DFT results

When a Vac_Na (q = 0) center (site 2 of 2) in YNaO2 (C2/c, #15) (supercell size: 32 atoms) is calculated with PBEsol, the average nearest-neighbor outward relaxation at the defect site is 0.087 Å and the maximum displacement of a host atom from its unrelaxed position is 0.117 Å.

When a Va_Br (q = 0) center in VMnTlBr6 (P312, #149) (supercell size: 27 atoms) is calculated with r2SCAN, the average nearest-neighbor outward relaxation at the defect site is 0.439 Å and the maximum displacement of a host atom from its unrelaxed position is 0.569 Å.

We ran r2SCAN on a Vac_O (q = 0) center in PdZrBa2O6 (Fm-3m, #225) (supercell size: 40 atoms) and found that its average nearest-neighbor outward relaxation at the defect site is -0.089 Å and its maximum displacement of a host atom from its unrelaxed position is 0.224 Å.

We ran r2SCAN on a Hf_Ti (q = 0) center (next to 3 C and 3 N) in Ti3HfC2N2 (R-3m, #166) (supercell size: 32 atoms) and found that its average nearest-neighbor outward relaxation at the defect site is 0.045 Å and its maximum displacement of a host atom from its unrelaxed position is 0.047 Å.

When a Vac_Mo (q = 0) center in MoW3Ge4Si4 (P4mm, #99) (supercell size: 48 atoms) is calculated with r2SCAN, the average nearest-neighbor outward relaxation at the defect site is -0.042 Å and the maximum displacement of a host atom from its unrelaxed position is 0.083 Å.

When a Vac_Zr (q = 0) center (next to 2 C) in Zr6CO (R32, #155) (supercell size: 32 atoms) is calculated with r2SCAN, the average nearest-neighbor outward relaxation at the defect site is 0.132 Å and the maximum displacement of a host atom from its unrelaxed position is 0.190 Å.

We ran r2SCAN on a Vac_Ga (q = 0) center (site 7 of 7) in Ga7InPSb7 (Cm, #8) (supercell size: 32 atoms) and found that its average nearest-neighbor outward relaxation at the defect site is -0.245 Å and its maximum displacement of a host atom from its unrelaxed position is 0.307 Å.

We ran r2SCAN on an Ir_Fe (q = 0) center in Al2Ir2Fe2MnTi (P-4m2, #115) (supercell size: 32 atoms) (remark: doubtful) and found that its average nearest-neighbor outward relaxation at the defect site is 0.020 Å and its maximum displacement of a host atom from its unrelaxed position is 0.057 Å.